r2SCAN-D4//ωB97X-D3(BJ) predicts that the ionizing collision of an electron with a free NbFCl4 molecule producing NbCl4 + F⁺ + 2e (remark: not checked against measurements) has a thermodynamic energy threshold E_thr at 0 K of 22.28 eV.
r²SCAN predicts that an O atom (bonded to 3 Zn; to 4 Zn without the defect; 2.88 Å from the defect) at interstitial H (charge +1; as a hydroxyl; nearest metals Zn at 2.3 Å, Zn at 2.4 Å, Ga at 2.5 Å, Zn at 2.5 Å and Zn at 2.6 Å) in Ga-Zn-O in the amorphous phase (Ga:Zn at. ratio 1:2) (remark: such values missed their lab check; a learned potential made the glass) has a ¹⁷O NMR quadrupolar coupling parameter C_Q of 4.00 MHz and an EFG tensor asymmetry of 0.81.
HSE06 (relaxed in HSE06) predicts that oxygen vacancy in amorphous In–Ga–Zn–O (In:Ga:Zn = 5:1:6) (remark: a learned potential made the glass; not checked against measurements; the RPA puts such levels lower in energy; some of its traps are shallow in r2SCAN, and may ionise in a larger cell) has a std. dev. over samples of the +2/0 transition energy level, most stable site for each charge of 0.13 eV.
HSE06-D3(BJ)//r2SCAN+rVV10 predicts that the reaction O-H* + Ru(EtCp)2 → O-Ru(EtCp)* + EtCpH (Ru(EtCp)2 = bis(ethylcyclopentadienyl)ruthenium) at a full inhibitor layer of butyl(dimethylamino)dimethylsilane (bound by SiMe2(nBu)(NMe2) + H* → SiC6H15* + C2H7N; 2.1 per nm²), less one molecule per cell, on amorphous SiO2 with 4.1 OH per nm² (1.45 nm² cell) (remark: not checked against measurements; one patch of a glass that a learned potential made; the separated products may be too high; the slab has a lower form) has an energy of the separated products relative to the separated reactants of 1.84 eV.
ωB97M-V/SMD//B3LYP-D4 gives the second saddle point on the path by which HF and H3O⁺ together cleave the Ge–O bond of the GeO2 model compound Ge(OH)3-OGe(OH)3 in water (3 further explicit waters, etchant at 1 mol/L, its parts already together, associative path; at this point: H transfer) a Ge(central)–O(leaving) Wiberg index of 0.48, an IAO partial charge of the central Ge of 1.78 e and a q_IAO(leaving O) of -0.86 e.
r2SCAN on r2SCAN+rVV10 geometries predicts that one H2O molecule in hydrogenated amorphous carbon (a-C:H) with 36% H (modelled as C96H54) (remark: not checked against measurements; the glass is a bond-switching model; for the intact gas, which may also react with the glass) has a solution energy at the most stable site (relative to the free gas, negative if bound, median of 5 cells) of -0.34 eV.
scalar-relativistic r2SCAN gives an isolated pair of neutral S and Pd atoms (lowest electronic state found, the interaction energy over the bare nuclei's repulsion) (remark: not checked against measurements) a V(r)/[Z₁Z₂e²/(4πε₀r)] at a separation of 0.6 Å of 0.0435, a V(r)/[Z₁Z₂e²/(4πε₀r)] at a separation of 0.7 Å of 0.0308, a V(r)/[Z₁Z₂e²/(4πε₀r)] at a separation of 0.8 Å of 0.0214, a V(r)/[Z₁Z₂e²/(4πε₀r)] at a separation of 0.9 Å of 0.0143, a V(r)/[Z₁Z₂e²/(4πε₀r)] at a separation of 1 Å of 0.00954 and a V(r)/[Z₁Z₂e²/(4πε₀r)] at a separation of 1.1 Å of 0.00635.
r2SCAN + T-matrix and Boltzmann transport predicts that zinc in an interstitial position (Zn_i) in alpha-gallium(III) nitride (charge state +2, free-carrier scattering neglected, defect concentration 1 × 10²⁰ cm⁻³, directionally averaged) (remark: this method missed its lab check on dopants that give free carriers; the defect's scattering is probably a little low) has a phonon thermal conductivity at 200 K of 146 W m-1 K-1, a phonon thermal conductivity at 400 K of 77.9 W m-1 K-1 and a phonon thermal conductivity at 600 K of 56.7 W m-1 K-1.
transition-state theory on optB88-vdW//r2SCAN+rVV10 predicts that the reaction Ru(EtCp)2 → Ru(EtCp)* + EtCp* (Ru(EtCp)2 = bis(ethylcyclopentadienyl)ruthenium) at a full inhibitor layer of pyridine (bound by pyridine → C5H4N* + ½ H2; 4.7 per nm²), less one molecule per cell, on clean tungsten (110) surface (1.48 nm² periodic slab, gas held at 10 Pa) (remark: not checked against measurements; a product has no bond to the surface, and might desorb; a spectator ligand has slipped on or left its metal; from a constrained structure, not a true saddle; the inhibitors move aside, over an unknown barrier; the true top may be higher; with estimated vibrations) has a log10 of the net rate per site in s⁻¹ at 150 °C, ignoring competing reactions of -23.3, a log10 of the net rate per site in s⁻¹ at 250 °C, ignoring competing reactions of -19.2 and a log10 of the net rate per site in s⁻¹ at 350 °C, ignoring competing reactions of -16.3.
RPBE predicts that NH2/C54-TiSi2(001), clean surface (non-dissociative adsorption, θ = 0.64 nm⁻²) (remark: the thin slab distorts; the surface is metastable, as it has a lower form) has a shortest bond from adsorbate N to surface Ti of 2.29 angstrom.
optB88-vdW//rev-vdW-DF2 gives CH3NCH_ads → CH2NCH_ads + H_ads on silicon-terminated NiSi2(111) (remark: not checked against measurements; the surface itself rearranges) a reaction energy at infinite separation of the adsorbed species of 0.24 eV.
PBEsol on r2SCAN geometries predicts that a silver substitutional on niobium (Ag_Nb) in diniobium nitride (Nb2N) (space group P-31m) (element-rich limits at μ_i = μ_i(pure element) or where a vacancy formation energy reaches zero, other compounds neglected) (remark: not checked against measurements) has an E_sol(Ag), Nb-rich, μ_Ag = E_bulk(Ag) of 3.32 eV and an E_sol(Ag), N-rich, μ_Ag = E_bulk(Ag) of 1.71 eV.
r2SCAN+rVV10 predicts that the etch step *RuO2F + *F → RuO2F2(g) (the Ru is an adatom, and takes F from the terrace) on Ru(0001) with 1.0 F per nm² on its terrace (1.01 nm² cell) has a Bader atomic charge of the reacting fluorine atom in the transition-state structure of -0.67 e.
transition-state theory on HSE06-D3(BJ)//r2SCAN+rVV10 gives tetrakis(dimethylamido)hafnium adsorbed on a full inhibitor layer of acetic acid (bound by AcOH + NH2* → C2H3O2* + NH3; 4.3 per nm²), less one molecule per cell, on amorphous Si3N4 surface with 4.3 NH2 nm⁻² and 4.3 NH nm⁻² (1.16 nm² surface unit cell) (remark: not checked against measurements; one patch of a glass that a learned potential made; the slab has a lower form; with estimated vibrations) an Arrhenius desorption activation energy of the intact molecule at 250 °C of 1.03 eV, a log10 of the rate coefficient for molecular desorption in s⁻¹ at 150 °C of 9.6 and a log10 of the rate coefficient for molecular desorption in s⁻¹ at 250 °C of 11.9.
r2SCAN + transition-state theory with r2SCAN vibrations predicts that trinickel silicide (Ni3Si) (space group Pm-3m) (Si-rich by 0.2 at.%) (remark: this method missed its lab check on diffusion in compounds; uses lower magnetic states in which it wasn't relaxed) has a -d ln D/d(1/k_BT) at 300 °C, D being the net-transport (not tracer) diffusivity of Ni of 2.32 eV, a log₁₀(D / cm² s⁻¹) for net Ni transport at 100 °C (non-tracer) of -32.7, a log₁₀(D / cm² s⁻¹) for net Ni transport at 300 °C (non-tracer) of -21.8, a log₁₀(D / cm² s⁻¹) for net Ni transport at 400 °C (non-tracer) of -18.8, a frequency factor D_0 for net Ni transport (not the tracer value) of 0.04 cm²/s and an activation volume for net-transport (non-tracer) diffusion of Ni of 0.86 atomic volumes.
r2SCAN+rVV10 gives one Ar atom in amorphous SiBCN with 8% H (modelled as Si28B24N54C8H10) (at one cell's bottleneck, in a ring of 3 Si, 4 B, 1 C and 6 N atoms, centred 1.37 Å from the nearest atom of the undisturbed glass, closest contact Ar to H 2.17 Å, at the transition state) (remark: the glass is a bond-switching model) an ω_harm of the guest (highest mode, fixed host) of 310 cm^-1 and a 2nd highest harmonic vibrational wavenumber of the guest in the rigid glass of 210 cm^-1.
r²SCAN predicts that Ti at the Ru(0001)/bcc Ta(110) coincidence interface (substituting on the most open Ru site, one solute atom per 0.76 nm², matched at 6:5 surface cells, rotated by 19.5°, Ta strained by 0.2% and -1.8%) (remark: not checked against measurements; an idealized interface, with no sites tried inside the Ta) has a dopant or impurity segregation energy, bulk Ru substitutional site as zero (negative if trapped) of 0.24 eV.
r2SCAN on r2SCAN+rVV10 geometries predicts that reacted SF6 (split into F3S (with no bond to the surface) and 3 × F (on Cu)) on bare Cu(111) (coverage 1.14 per nm²) (remark: other products may be lower) has a work function after adsorption of 4.77 eV.
optB88-vdW//rev-vdW-DF2 gives the reaction cyclo[C(CH)CCHCHCH]* → cyclo[CCCHCHCH]* + CH* on Al/Sc-terminated Al3Sc(111) (remark: not checked against measurements) a reaction energy at infinite separation of the adsorbed species of 0.04 eV.
PBEsol ΔSCF on r2SCAN+rVV10 geometries predicts that a Ti atom (bonded to 4 N, and to Al of the surface) of intact adsorbed Ti(NMe2)4 on bare RuAl (110) substrate (surface coverage 1.00 nm⁻²) (remark: its lab check passed, but had no case like this; its calibration, in a metal, may not carry over; less sure for a transition metal in a compound) has a Ti 2p3/2 binding energy (referenced to the Fermi level, calibrated to one measured line) of 454.98 eV.
PBE0-D3(BJ) predicts that the gas-phase reaction SiCl3I → SiCl3 + I has a length of the Si-I bond to the dissociating ligand before dissociation of 2.411 angstrom, a total Wiberg-Mayer bond index to the leaving ligand of 0.98, a reciprocal of the compliance constant of the bond that breaks of 199 N/m, a net Bader charge on the leaving group in the reactant of -0.54 e and an unrelaxed electronic dissociation energy of 326 kJ/mol.
HSE predicts that interstitial O in 2H-MoS2 (space group P63/mmc) has a r_min(O–S), charge state q = 0 of 1.46 angstrom.
LAK + Boltzmann transport gives (110)-oriented AuAl2 (calcium fluoride structure) with adsorbed carbon at one atom per surface cell (in-plane cell area 153 Å²) (remark: the same calculation in r2SCAN missed its lab check on pure metals; the bare face reconstructs in this cell) a diffuse scattering fraction 1 - p (0 for specular scattering) of 0.755, a direction-averaged (ρ − ρ_bulk)·d per surface of a thick film of 13.42 μΩ cm nm, a (ρ − ρ_bulk)·d per surface of a thick film, current parallel to [1-10] of 14.09 μΩ cm nm, a (ρ − ρ_bulk)·d per surface of a thick film, current parallel to [001] of 12.76 μΩ cm nm, a diffuse electron scattering cross section per defect of 72.7 Å² and an excess ρ·t over the clean surface for a normalized defect density of 1 nm⁻² of 12.93 μΩ cm nm.
transition-state theory on rev-vdW-DF2//r2SCAN+rVV10 predicts that MoCl5 adsorbed on a full inhibitor layer of (dimethylamino)trimethylsilane (bound by SiMe3(NMe2) → SiC3H9* + C2H6N*; 0.8 per nm²) on bare a-HfO2 (1.19 nm² periodic slab, gas held at 10 Pa) (remark: not checked against measurements; one patch of a glass that a learned potential made; with estimated vibrations) has a log10 of the equilibrium site occupancy (fraction of sites) by the intact molecule at 400 °C, neglecting reactions of 0.0.